We ran r²SCAN+rVV10 on BiSc2SbO8 in Imm2 and found that its mean atomic volume is 12.3 Å³/atom.
When ordered MgTe0.25Se0.75 in P-6m2, #187 is calculated with r2SCAN meta-GGA, the compression modulus is 61 GPa.
We ran r²SCAN+rVV10 on Bi2O2(C4O4) in C2/m and found that its calculated density is 5.74 g/cm³, its energy above the lowest-energy combination of other phases is 274 meV per atom and its cohesive energy per atom is 5.32 eV atom⁻¹.
When Er4Os7Ge6 in Im-3m, #229 is calculated with r2SCAN meta-GGA, the compression modulus is 188 GPa.
We ran rev-vdW-DF2 on Co4CuGa9Ge2 in P2, #3 and found that its calculated density is 7.20 g/cm³, its energy above the lowest-energy combination of other phases is 32 meV per atom and its DOS(E_F) is 0.33 per eV per atom.
We ran r2SCAN meta-GGA on Mn2Co5Si12 in P4/mmm, #123 and found that its formation energy from the elements is -0.34 eV atom⁻¹.
We ran r2SCAN meta-GGA on Gd8IrTa7O32 in C2 and found that its mean atomic volume is 12.6 Å³/atom.
We ran r2SCAN meta-GGA on the Ni2CuIn6(103) surface in I4/mmm, #139 (slab: large) and found that its r²SCAN ΔE_ads(H) is -0.24 eV, its CO adsorption energy (r2SCAN) is -1.36 eV and its E_ads(H) − E_ads(CO) (r²SCAN) is 1.13 eV.
When the (0001) surface of Mg2Ti3N2 in R-3m is calculated with r2SCAN meta-GGA (remark: on (0001), next to Mg), the dissociative chemisorption energy of H2O with fragments on neighbouring sites at the r²SCAN level is -2.39 eV.
When Ca4Fe14O25 in C2, #5 is calculated with r²SCAN+U, the compression modulus is 157 GPa.
When TbIrSe3 in Cmcm, #63 is calculated with r²SCAN+rVV10, the mean atomic volume is 20.4 Å³/atom.
We ran r2SCAN meta-GGA on Ta7C6 in I4/mmm, #139 and found that its G-modulus is 178 GPa and its elastic modulus is 450 GPa.
When Ba4Zr27InPb4 in P4/mmm, #123 is calculated with r2SCAN meta-GGA, the net magnetization is 0.00 μ_B/atom.
We ran r2SCAN meta-GGA on VFeCuB6 in P63/mmc, #194 and found that its mean atomic volume is 8.0 Å³/atom.
We ran r2SCAN meta-GGA on Hf7RuO16 in P1, #1 and found that its formation energy from the elements is -3.40 eV atom⁻¹.
We ran HSE06 hybrid DFT on rock-salt PbTe in Fm-3m and found that its computed band gap E_g is 1.15 eV. When it is measured, the band gap is 0.32 eV (direct).
We ran HSE06 hybrid DFT on SrCu2GeS4 in P3121, #152 and found that its computed smallest direct gap is 2.51 eV and its calculated density is 4.11 g/cm³. Measurements on SrCu2GeS4 (trigonal) find a density of 4.12 g/cm³ (calculated from X-ray cell).
We ran r2SCAN meta-GGA on Sr3Pd3AlH12 in R-3m, #166 and found that its mean atomic volume is 11.3 Å³/atom.
We ran the study of a defect (r²SCAN, against HSE06's band edges) on C at the N position in CaZn2WN4 in Pbca, #61 and found that its defect formation enthalpy at mid-gap E_F under the growth conditions most favourable to the defect is 2.66 eV.
We ran r2SCAN meta-GGA on Ni15O14 in C2/m, #12 and found that its calculated density is 6.90 g/cm³, its energy above the lowest-energy combination of other phases is 40 meV per atom, its cohesive energy per atom is 4.87 eV atom⁻¹ and its DOS(E_F) is 0.03 per eV per atom.
We ran r²SCAN+U, scaled to measurement on Ag6Mg3P4S16 in Pc, #7 (ion: Mn2+) and found that its E_em(Mn²⁺) from r²SCAN+U is 1.78 eV.
When the (102) surface of CaSnF6 in P42/mcm is calculated with r²SCAN+rVV10 (remark: about 0.3 eV more on a face of like energy), the CBM depth below vacuum (semi-local functional) is 4.23 eV and the semilocal IP is 10.23 eV.
We ran r²SCAN+rVV10 on rock-salt ThSe and found that its G-modulus is 31 GPa and its elastic modulus is 85 GPa.
We ran r2SCAN meta-GGA on PaCuSi in P63/mmc and found that its net magnetization is 0.00 μ_B/atom.